Simulation summary

With HSE06, we obtain for Ge incorporated on the Ga sublattice in Ga2Mo2C (space group P63/mmc, No. 194) (on 1 of 16 sublattice sites) a density of states within about 0.4 eV of the Fermi level of 0.288 states/eV per atom.
Calculations on a slab cut parallel to the (110) plane of V2Sr2O7 (thickness ≈ 12 Å, indices referred to the ordered cell) with HISS yield a calculated smallest direct gap of 5.741 eV.
With r2SCAN+rVV10, we obtain for Se incorporated on the Te sublattice (site 3 of 6) in Sc2Ge3Te6 (space group Cm, No. 8) (on 1 of 18 sublattice sites) a density of states within about 0.4 eV of the Fermi level of 0.200 states/eV per atom.
With LDA, we obtain for a slab cut parallel to the (110) plane of Pt2Nb (~10 Å thick, outermost Nb replaced by Ta) a density of states within about 0.2 eV of the Fermi level of 0.596 states/eV per atom.
Calculations on a slab cut parallel to the (0001) plane of CuPt2 (~13 Å thick, outermost Pt replaced by Ni) with r2SCAN yield a density of states within about 0.2 eV of the Fermi level of 0.627 states/eV per atom, a spin polarisation near the Fermi level of -30.17 % and a largest spin moment on one atom of 0.855 μB.
With r2SCAN+rVV10, we obtain for Fe incorporated on the Tc sublattice in TcCl3 (space group R-3m, No. 166) (on 1 of 6 sublattice sites) (remark: doubtful: the cells may be in different spin or electronic states, so their differences needn't come from the stated change) a substitution energy of 1.0 eV.
Calculations on a neutral Al-site vacancy in AlAu2Sr2 (space group C2/m, No. 12) (simulation box of 30 atoms) with vdW-DF-cx yield a density of states within about 0.4 eV of the Fermi level of 0.603 states/eV per atom.
Calculations on neutral Fe on the Ni site (next to 4 B, 5 Fe and 6 Ni) in Ni3Fe5B4 (space group Amm2, No. 38) (simulation box of 36 atoms) with PBEsol yield a density of states within about 0.4 eV of the Fermi level of 0.817 states/eV per atom, a spin polarisation near the Fermi level of -20.90 %, a net spin moment of the cell of 28.08 μB and a largest spin moment on one atom of 1.867 μB.
With PET-MAD-S 1.6 (machine-learned potential), we obtain for SnGeSi5C3 (space group Cm, No. 8) a bulk modulus of 128 GPa.
Calculations on neutral Rh on the Zr site in NiRhZrMg (space group F-43m, No. 216) (simulation box of 32 atoms) with r2SCAN yield a density of states within about 0.4 eV of the Fermi level of 0.646 states/eV per atom.
Calculations on the (100) surface of YTi2Co2 (space group I4/mmm) (16.4 Å film) with HISS yield a work function of 3.5 eV.
Calculations on the (010) surface of CoPS (space group P21/c) (13.4 Å film) with LDA (remark: doubtful: it includes the strain energy of another functional's geometry) yield a surface energy of 1.8 J/m2.
Calculations on Cu2Ag (space group P-3m1, No. 164) with HSE06 yield a density of states within about 0.2 eV of the Fermi level of 0.226 states/eV per atom and a mean Fermi velocity of 14.58 10⁵ m/s.
Calculations on In2ZnPdPt2Hf3 (space group Cm, No. 8) with PBEsol (remark: doubtful: it relaxed to a cell whose proportions differ from the given one's by over 8%) yield a density of states within about 0.4 eV of the Fermi level of 0.394 states/eV per atom.
With vdW-DF, we obtain for Pt incorporated on the Ni sublattice in Co2NiO4 (space group I41/amd, No. 141) (on 1 of 4 sublattice sites) a density of states within about 0.4 eV of the Fermi level of 0.637 states/eV per atom, a spin polarisation near the Fermi level of -37.89 %, a net spin moment of the cell of 7.153 μB and a largest spin moment on one atom of 1.326 μB.
Calculations on a neutral F vacancy in Cs2KTiF6 (space group Fm-3m) (30-atom cell) with PBEsol yield a largest shift of a host atom of 0.058 Å.